{"formula": "amorphous Ga-Zn mixed oxide with a molar Ga-to-Zn ratio of 1:5", "case": "O atom (bonded to 4 Zn; 3.84 Å from the defect) at interstitial H (charge +1; as a hydroxyl; nearest metals Zn at 2.4 Å, Zn at 2.4 Å, Zn at 2.5 Å, Zn at 2.5 Å and Zn at 2.7 Å)", "xc": "LAK on r2SCAN geometries", "remark": "such values missed their lab check; a learned potential made the glass", "C_Q (e²qQ/h) of ¹⁷O [MHz]": 1.42}
{"formula": "MoN (molybdenum mononitride)", "sg": "Pnma", "case": "dissolved Nb, rich limits set by the pure elements or spontaneous vacancies, ignoring other compounds", "xc": "r2SCAN meta-GGA", "remark": "this method missed its lab check; the perfect host can distort, which makes this less sure; this route is in doubt", "activation energy for Mo-vacancy-mediated diffusion at equilibrium under Mo-rich conditions, referenced to the most stable site [eV]": 3.69, "equilibrium E_a for Mo-vacancy-assisted diffusion from the ground-state site, N-rich [eV]": 2.67}
{"formula": "reaction Rh(Me-amd)(CO)2* → Rh(Me-amd)(CO)* + CO* on Rh(111) precovered with 10.2 Si per nm²", "case": "1.57 nm² cell, Me-amd: N,N'-dimethylacetamidinate", "xc": "r2SCAN+rVV10//rev-vdW-DF2", "remark": "the same calculation in rev-vdW-DF2 missed its lab check on clean surfaces' barriers; the barrier may be too high, as the path starts above the reactants' lowest state; the slab's lower magnetic state isn't used; it binds differently on the clean surface", "difference in gas-referenced transition-state energy between the covered and clean surfaces (covered − clean) [eV]": 0.72}
{"formula": "gaseous SnMe(NMe2)", "case": "name: (dimethylamido)(methyl)tin", "xc": "G0W0@ωB97X-D3(BJ)//ωB97X-D3(BJ)", "remark": "not checked against measurements", "binding energy of the occupied level numbered 2 from the HOMO, degenerate sets counted once [eV]": 8.4, "binding energy of the occupied level numbered 3 from the HOMO, degenerate sets counted once [eV]": 10.7, "binding energy of the occupied level numbered 4 from the HOMO, degenerate sets counted once [eV]": 12.9, "binding energy of the occupied level numbered 5 from the HOMO, degenerate sets counted once [eV]": 13.6, "binding energy of the occupied level numbered 6 from the HOMO, degenerate sets counted once [eV]": 13.9, "binding energy of the occupied level numbered 7 from the HOMO, degenerate sets counted once [eV]": 15.0}
{"formula": "ZnSe (F-43m) with Cu on 6.25% of the Zn sites (1.4×10²¹ cm⁻³)", "case": "periodic array of neutral dopants, at the undoped r2SCAN lattice, no spin-orbit coupling", "xc": "HSE06 on r2SCAN geometries", "remark": "not checked against measurements", "shift of the lowest minority-spin VBM-derived level upon doping [eV]": -0.503, "minority-spin spectral weight of the lowest VBM sublevel [%]": 19, "doping-induced energy shift of the second-lowest VBM sublevel, minority spin [eV]": 0.378, "spectral weight of the next-to-lowest minority-spin level formed by the splitting of the top of the valence band [%]": 79}
{"formula": "Nb diffusion along the Σ13 (431)[-111] STGB in bcc Mo", "xc": "DFT (PBEsol)", "remark": "the same calculation in r2SCAN missed its lab check", "ΔE for moving the solute from its most stable bulk Mo site to the segregation site (negative = downhill) [eV]": -0.28}
{"formula": "polar orthorhombic (Pca21) HfO2 with Mg on 6.25% of the cation sites and compensating vacancies on 3.12% of the O sites", "case": "(111) film at -2% biaxial strain, one quasi-random Hf30Mg2O62 cell", "xc": "r2SCAN+rVV10", "remark": "not checked against measurements", "a lattice parameter [Å]": 5.172, "b lattice parameter [Å]": 4.994, "c lattice parameter [Å]": 5.019}
{"formula": "RuSi (ruthenium monosilicide)", "sg": "Pm-3m", "case": "Br_i migration, on the way Br takes a site of Si and pushes that atom out", "xc": "PBEsol on rescaled r2SCAN geometries", "remark": "not checked against measurements; the small cell strains the interstitial, raising its energy; the small cell strains the saddle, raising its energy; the barrier differs much at the rougher settings that chose the path", "classical energy barrier to three-dimensional migration (no ZPE) [eV]": 1.07, "3D diffusion barrier with r2SCAN zero-point correction [eV]": 1.06}
{"formula": "near-interface Ga vacancy in a pseudomorphic In0.5Ga0.5As/InP(001) heterostructure", "case": "5.2 Å into the In0.5Ga0.5As from interface 1, at a site bonded to 4 As", "xc": "HISS", "remark": "one site in one model; one charge is only metastable; the defect moves or rebonds away from this site; not converged with the cell's size; the same calculation in HSE06 missed its lab check", "Fermi level position above the In0.5Ga0.5As VBM where the stable charge state changes between +2 and +1 [eV]": -0.37, "Fermi level position above the In0.5Ga0.5As VBM where the stable charge state changes between +1 and 0 [eV]": 1.15}
{"formula": "monoclinic ZrO2", "sg": "P21/c", "case": "Sc on Zr's site next to Ti on Zr's site, charge -1", "xc": "r2SCAN meta-GGA", "remark": "such values missed their lab check", "initial-state O 1s core-level binding energy shift relative to the pristine crystal for an atom 3.1 Å from the defect center [eV]": -0.34, "initial-state O 1s core-level binding energy shift relative to the pristine crystal for an atom 3.2 Å from the defect center [eV]": -0.18, "initial-state O 1s core-level binding energy shift relative to the pristine crystal for an atom 3.6 Å from the defect center [eV]": -0.20, "initial-state O 1s core-level binding energy shift relative to the pristine crystal for an atom 3.8 Å from the defect center [eV]": -0.35, "initial-state O 1s core-level binding energy shift relative to the pristine crystal for an atom 4.0 Å from the defect center [eV]": -0.37, "initial-state O 1s core-level binding energy shift relative to the pristine crystal for an atom 4.2 Å from the defect center [eV]": -0.30}
{"formula": "clean (110) surface of tantalum", "case": "surface Ta atom (bonded to 10 Ta, and to Cl of the adsorbate; level with the adsorbate-free surface's top heavy atom) beside reacted ClF3 (split into Cl (on Ta) and 3 × F (on Ta)), coverage 0.81 per nm²", "xc": "PBEsol ΔSCF on r2SCAN+rVV10 geometries", "remark": "its lab check passed, but had no case like this; other products may be lower", "binding energy of the Ta 4f7/2 photoemission line (zero at the Fermi level, calibrated using one measured line) [eV]": 22.07, "Ta 4f7/2 binding energy shift relative to the substrate peak [eV]": 0.50}
{"formula": "AlH(CH3)2* → Al(CH3)2* + H* on the Al-terminated NiAl(100) surface", "xc": "rev-vdW-DF2", "remark": "this method puts whole depositions too far uphill", "ΔE_r (each adsorbed species calculated separately) [eV]": -0.11}
{"formula": "wurtzite gallium mononitride", "sg": "P63mc", "case": "N vacancy complexed with Mn substituting for Ga, charge +3, spin 2, about Cs symmetry, nucleus: Ga with 4 N at 1.92 to 1.95 Å, 3.26 Å from the atom with the most spin, mean of 2 alike", "xc": "HSE06 hybrid DFT", "remark": "the isotropic part lacks core polarization", "Fermi contact term for ⁶⁹Ga [MHz]": 17.9, "b(⁶⁹Ga) (axial hf term, A∥ = a + 2b) [MHz]": 1.36}
{"formula": "amorphous Ga-Zn mixed oxide with a molar Ga-to-Zn ratio of 1:1", "case": "O atom (bonded to 2 Ga and 1 Zn; 3.64 Å from the defect) at an O vacancy (charge 0; the missing O was bonded to 2 Ga and 1 Zn; nearest metals Ga at 1.5 Å, Ga at 1.7 Å, Ga at 3.5 Å, Ga at 3.6 Å and Zn at 3.6 Å)", "xc": "LAK on r2SCAN geometries", "remark": "such values missed their lab check; a learned potential made the glass; includes a lasting rearrangement of the glass", "C_Q (e²qQ/h) of ¹⁷O [MHz]": 5.02}
{"formula": "monoclinic HfO2", "sg": "P21/c", "case": "Ba on Hf's site next to Ta on Hf's site, charge -2, spin 1/2, about C1 symmetry, nucleus: Hf with 7 O at 2.04 to 2.24 Å, 4.02 Å from the atom with the most spin", "xc": "PBEsol on HSE06 geometries", "remark": "hardly checked against measurements for such a metal; the isotropic part lacks core polarization", "¹⁷⁷Hf Fermi contact hyperfine interaction [MHz]": 6.58, "axial part (A∥ − A_iso)/2 of the ¹⁷⁷Hf hyperfine tensor [MHz]": 0.50}
{"formula": "Cd-doped γ-InSe (space group R3m), 6.25% Cd on the In sublattice, 1.1×10²¹ cm⁻³", "case": "bulk layered crystal, periodic array of neutral dopants, site beside 3 Se and 1 In (in its layer's lower half, along z), at the undoped r2SCAN+rVV10 lattice, site symmetry 3m, no spin-orbit coupling", "xc": "r2SCAN on r2SCAN+rVV10 geometries", "remark": "not checked against measurements; another form is close in energy, and other methods may prefer it", "hole–dopant coupling strength (RMS matrix element × cell volume, Δk = 0.37 Å⁻¹, 0.61 eV from the VBM) [eV Å³]": 170}
{"formula": "amorphous In-Ga mixed oxide with a molar In-to-Ga ratio of 2:1", "case": "O atom (bonded to 3 In at 1.99 to 2.16 Å), defect-free, quenched sample 5", "xc": "HSE06 on r2SCAN geometries", "remark": "such values missed their lab check; a learned potential made the glass", "C_Q (e²qQ/h) of ¹⁷O [MHz]": 4.75}
{"formula": "cubic gallium monoarsenide", "case": "As vacancy complexed with Mg substituting for Ga, charge +1, spin 1/2, about C3v symmetry, nucleus: Ga with 4 As at 2.46 to 2.48 Å, 3.82 Å from the atom with the most spin, mean of 6 alike", "xc": "HSE06 hybrid DFT", "remark": "this charge is never the stable one; not fully relaxed", "site spin magnetisation (Voronoi-cell integration) [electrons]": 0.008, "s-orbital spin population in the atom's PAW sphere [electrons]": 0.002, "p-projected spin magnetization within the atom's PAW sphere [electrons]": 0.003, "d contribution to the site's PAW-sphere spin magnetisation [electrons]": 0.001}
{"formula": "aluminum and vanadium co-doped HfO2, antipolar orthorhombic phase (Pbca), at 6.25% and 6.25% of cation sites, respectively", "case": "stress-free, one quasi-random Hf28Al2V2O64 cell", "xc": "r2SCAN+rVV10", "unit-cell volume per cation site [Å3]": 32.08}
{"formula": "[Hg(C2H3O2)(OH)(H2O)2] (solvent: water)", "case": "distorted seesaw, singlet, ligand bound by 1 carboxyl O; ligand, in any protonation state: acetate", "xc": "ωB97M-V/SMD//B3LYP-D4 with no outer waters", "ε_HOMO [eV]": -10.311, "E_LUMO (possibly a diffuse state) [eV]": 0.328, "implicit-solvent free energy of solvation [kJ mol⁻¹]": -112.8, "dipole moment [D]": 6.80}
{"formula": "(OH + H)/Si0.5Ge0.5(100) (Si–OH and Ge–H on each dimer, alternate sides of the row)", "case": "C atom (in C2H5; bonded to 3 H and C) of reacted AlEt3 (split into C4H11AlO (with OH from the slab, with no bond to the surface) and C2H5 (on Si)), coverage 0.82 per nm²", "xc": "PBEsol ΔSCF on r2SCAN+rVV10 geometries", "remark": "its lab check passed, but had no case like this; one random arrangement of the alloy; other products may be lower", "C 1s BE (vs. E_vac of the adsorbate-free surface, one-point calibration to experiment) [eV]": 289.09}
{"formula": "amorphous InGaZnO4 of low density (5.53 g/cm³)", "case": "In atom (neighbours O at 2.07, 2.12, 2.18 and 2.34 Å; nearest metal Ga at 3.28 Å; 2.12 Å from the defect) with the most spin in its sphere at an O vacancy with one H 2.6 Å away (charge 0; as H on metal; the missing O was bonded to 4 In; the metals nearest to the vacant site are In at 2.1 Å, In at 2.2 Å, In at 2.6 Å, In at 2.7 Å and Ga at 3.6 Å)", "xc": "LAK on r2SCAN geometries", "remark": "not checked against measurements; a learned potential made the glass; the isotropic part lacks core polarization; this form is never the stable one in HSE06", "¹¹⁵In isotropic hyperfine coupling constant [MHz]": 2664, "¹¹⁵In hyperfine coupling tensor principal component (smallest in magnitude) [MHz]": 2570, "principal ¹¹⁵In hyperfine coupling constant of intermediate magnitude [MHz]": 2574, "A_max(¹¹⁵In) (hyperfine principal value of largest magnitude) [MHz]": 2847}
{"formula": "V_O+H near the SiO2/Si0.75Ge0.25(110) interface, with the Si0.75Ge0.25 strained to Si", "case": "0.3 Å into the amorphous SiO2 from interface 1", "xc": "HSE06 hybrid DFT", "remark": "one site in one model; not checked against measurements", "E_b (>0 bound) vs. interstitial H at 5.2 Å in a-SiO2, E_F = E_VBM(Si0.75Ge0.25) [eV]": 0.43, "E_b,H (positive if bound) w.r.t. interstitial H 5.2 Å into amorphous SiO2 at E_F = Si0.75Ge0.25 mid-gap [eV]": 0.47, "H binding energy (positive if bound) relative to interstitial H 5.2 Å into amorphous SiO2, Fermi level at the CBM of Si0.75Ge0.25 [eV]": 1.03}
{"formula": "rutile germanium oxide", "sg": "P42/mnm", "case": "Al substituting for Ge complexed with Al substituting for Ge, charge 0, spin 1, about Cs symmetry, nucleus: O with 2 Ge at 1.88 Å and 1 Al at 1.89 Å, 2.65 Å from the atom with the most spin, mean of 2 alike", "xc": "PBEsol on HSE06 geometries", "remark": "not a gapped ground state in this method", "isotropic hyperfine parameter a for ¹⁷O [MHz]": -2.54, "anisotropic part b of the ¹⁷O hyperfine interaction (A∥ = a_iso + 2b) [MHz]": -3.94, "¹⁷O quadrupolar coupling constant C_Q [MHz]": 6.11, "site spin magnetisation (Voronoi-cell integration) [electrons]": 0.060}